Computed values

Formula	System	Functional	Remark	¹¹⁵In quadrupolar coupling constant C_Q [MHz]	EFG asymmetry parameter η
amorphous InGaZnO4 of low density (5.24 g/cm³)	In atom (with a share of the trapped electrons; neighbours O at 2.11, 2.12, 2.15 and 2.42 Å; nearest metal Zn at 2.73 Å; 1.71 Å from the defect) at an O vacancy (charge 0; the missing O was bonded to 2 In and 2 Zn; nearest metals In at 1.7 Å, Zn at 1.9 Å, In at 2.1 Å, Zn at 2.1 Å and Ga at 3.4 Å)	LAK on r²SCAN geometries	such values missed their lab check, which had only other elements; a learned potential made the glass	-283	0.48